Simulation summary

With PBEsol+DMFT, we obtain for monoclinic MnFe3Ni4 (P2/m, no. 10) a largest paramagnetic-state d-shell local moment at long times of 2.839 μ_B and a max. d-shell μ_inst of 3.188 μ_B.

Calculations on Ni incorporated on the Si sublattice (Ni_Si) in xifengite (Fe5Si3) (1 out of 12) with r2SCAN yield a DOS near E_F (about ±0.4 eV) of 0.584 states/eV per atom, a spin polarization ratio near the Fermi energy of -53.18 %, a total magnetic moment per cell of 41.7 μ_B and a maximum local spin moment of 2.859 μ_B.

Calculations on orthorhombic PbCdSnTe3 (Imm2, no. 44) with HSEsol+SOC yield a calculated VBM–CBM gap of 0.00 eV.

Calculations on orthorhombic Ge5Si2C (Cmm2, no. 35) with PBEsol (remark: doubtful) yield a DOS near E_F (about ±0.4 eV) of 0.116 states/eV per atom.

Calculations on orthorhombic Fr2CdSe2 (Ibam, no. 72) with r2SCAN50 yield a calculated largest spacing between adjacent energy levels near the Fermi level of 4.751 eV and a calculated gap between the highest occupied and lowest unoccupied levels of 4.751 eV.

With PET-OMat-S (machine-learned potential), we obtain for the (100) surface of NiBi4 (P4/nbm) (9.7 Å film) a γ_surf of 0.39 J m-2.

With r2SCAN, we obtain for tetragonal Sr2PtAuAl12 (I4/mmm, no. 139) a heat of formation of -0.45 eV per atom.

Calculations on Br incorporated on the Te sublattice (Br_Te) (3-fold site) in rhombohedral Sn2Te3 (R-3m, no. 166) (1 out of 21) with HSE06 yield a DOS near E_F (about ±0.4 eV) of 0.406 states/eV per atom.

With HSE06, we obtain for a (1 1 1) slab of Cu3Au-type Pt3Sn (6.9 Å thick) (remark: doubtful: it includes the strain energy of another functional's geometry) a γ_surf of 1.48 J m-2.

Calculations on the (100) surface of MgPdGa (I4mm) (8.1 Å film) with WC yield a DOS near E_F (about ±0.2 eV) of 0.336 states/eV per atom.

With PBEsol, we obtain for a neutral S vacancy (5-fold site) in FeCo8S8 (Fm-3m) (34-atom cell, from the pure elements) an E_f of 5.58 eV.

Calculations on a neutral vacancy on the Sb sublattice (V_Sb) in trigonal AuSnSb (P3m1, no. 156) (27-atom simulation cell) with r2SCAN yield an average nearest-neighbor outward relaxation at the defect site of 0.015 Å and a largest atomic shift in the host crystal of 0.129 Å.

With r2SCAN, we obtain for Ba incorporated on the Y sublattice (Ba_Y) in hexagonal YH3O3 (1 out of 4) a total magnetic moment per cell of 0.947 μ_B and a maximum local spin moment of 0.091 μ_B.

Calculations on Nb incorporated on the Ta sublattice (Nb_Ta) (site 2 of 2) in orthorhombic TaIr (Pmma, no. 51) (4.17% Nb doping) with optB88-vdW (remark: doubtful: the cells may differ in a second way, such as a distortion that only some of them made, so their differences needn't come from the stated change) yield a DOS near E_F (about ±0.4 eV) of 0.662 states/eV per atom.

With PBEsol, we obtain for monoclinic AuInBi (C2/m, no. 12) a Debye temperature Θ_D from the average sound velocity of 130.6 K.

With PBEsol, we obtain for orthorhombic calcium metaplumbate a cell volume per atom of 13.6 Å³ per atom.

With r2SCAN, we obtain for Au substituting for Ni in NiAgCu2Al6 (P3m1) (1 in 4) a DOS near E_F (about ±0.4 eV) of 0.256 states/eV per atom.

Calculations on a (10-10) slab of hexagonal NbNi2Al (P63/mmc, no. 194) (10.4 Å thick) with r2SCAN yield a work function Φ of 4.07 eV.

Calculations on a (1 0 0) slab of tetragonal FePdNi (I4mm, no. 107) (5.2 Å thick) with PBEsol (remark: doubtful: the result may have an error that comes from the set-up or the analysis) yield a maximum local spin moment of 2.961 μ_B.

Calculations on Cd incorporated on the In sublattice (Cd_In) in hexagonal Sc3Ru2In3 (P-62m, no. 189) (1 out of 9) with vdW-DF-cx (remark: doubtful: it includes the strain energy of another functional's geometry) yield a substitution energy of 0.26 eV.

Calculations on a (10-10) slab of hexagonal Ni5Al (P-62m, no. 189) (7.4 Å thick) with r2SCAN+rVV10 yield a net magnetization of 0.47 Bohr magnetons per atom.

With PBEsol, we obtain for the neutral O interstitial (O_i) in tetragonal CaMgLa2 (P4mm, no. 99) (32-atom simulation cell, with respect to the elemental phases) an E_f of -5.49 eV.

Calculations on a (1 0 0) slab of tetragonal Cs2IrCl4Br2 (I4/mmm, no. 139) (7.4 Å thick) with r2SCAN yield a calculated VBM–CBM gap of 0.18 eV.

Calculations on Ag incorporated on the Ir sublattice (Ag_Ir) in rhombohedral IrPd3Al4 (R3, no. 146) (1 out of 4) with HSE03 yield a DOS near E_F (about ±0.4 eV) of 0.296 states/eV per atom.